InP (space group F-43m), recoiling P atom, bonded to 4 In, 144-atom cell at 0 K, kicked about 3° off [-1-1-1], 3° from pointing at a bonded neighbour, on a line that passes 0.1 Å from the In atom 2.5 Å ahead, one trajectory after a recoil of 17.2 eV | HSE06 on r²SCAN geometries (remark: not checked against measurements) | energy stored in the relaxed damage 5.64 eV